* NiRh2Al3 in P-3m1: DFT-PBEsol N(E) within ~0.4 eV of E_F 0.528 states/eV per atom
* cubic Mn3CrPt12 in #229: DFT-r2SCAN N(E) within ~0.4 eV of E_F 0.848 states/eV per atom, spin polarization near the Fermi level 30.84 %, Hill shear modulus 94.47 GPa, E_VRH 249.1 GPa, highest Gamma-point phonon wavenumber of the calculated cell 214.4 cm⁻¹, max. atomic spin moment m_s 4.171 Bohr magnetons